Computed values

- CuO4Rh2 (space group Fd-3m), uniaxially strained by -0.75% along [110]: AM05 (remark: doubtful) density of states within about 0.4 eV of the Fermi level 0.656 states/eV per atom, spin polarisation near the Fermi level -16.05 %
- LuB4 (space group P4/mbm), on the lattice of YB4: r²SCAN density of states within about 0.4 eV of the Fermi level 0.103 states/eV per atom
- Co6Ge3Si3Zr (space group P-6m2), uniaxially strained by +1.6% along [1-100]: AM05 density of states within about 0.4 eV of the Fermi level 0.708 states/eV per atom
- AgAl6Co3Ni2 (space group P-3m1): SCAN density of states within about 0.4 eV of the Fermi level 0.606 states/eV per atom
- copper monoxide (space group P63/mmc), P = 3 GPa: PBE+D3(BJ) (remark: doubtful) density of states within about 0.4 eV of the Fermi level 0.942 states/eV per atom
- HfTa5C6 (space group P-3m1): PBE density of states within about 0.4 eV of the Fermi level 0.296 states/eV per atom
- OSn6 (space group P-31c): rev-vdW-DF2 density of states within about 0.4 eV of the Fermi level 0.481 states/eV per atom
- Ge7Ni7PdSi (space group Pm), (001) biaxial strain, ε = -1.6%: PBE density of states within about 0.4 eV of the Fermi level 0.358 states/eV per atom, energy relative to the unstrained cell 5.291 meV/atom, mean in-plane stress, positive in tension -3.601 GPa
- MoN2Ti (space group C2): PBEsol density of states within about 0.4 eV of the Fermi level 0.477 states/eV per atom
- Ir2NbO8Ti (space group Cmmm), P = 4 GPa: PBE+U density of states within about 0.4 eV of the Fermi level 0.321 states/eV per atom
- Pd4Ni4Ge3Si5 (space group Pm), on the lattice of Co4Ni4Ge3Si5: RPBE density of states within about 0.4 eV of the Fermi level 0.267 states/eV per atom
- TaW3S8 (space group P-6m2): LDA density of states within about 0.4 eV of the Fermi level 0.174 states/eV per atom